Compound  System  Theory  Remark  Core-level Ga 2p binding-energy shift (relative to its element's mean in the defect-free film) [eV]
a-InGaZnO4 at a low density of 5.53 g/cm³  Ga atom (with a share of the trapped electrons; neighbours O at 1.86, 1.87 and 1.89 Å; nearest metal Zn at 2.50 Å; 1.62 Å from the defect) at an O vacancy (charge 0; the missing O was bonded to 2 In, 1 Ga and 1 Zn; nearest metals Zn at 1.5 Å, Ga at 1.6 Å, In at 2.3 Å, In at 2.6 Å and Zn at 3.8 Å)  HSE06 ΔSCF on r2SCAN geometries  not checked against measurements; a learned potential made the glass  -0.41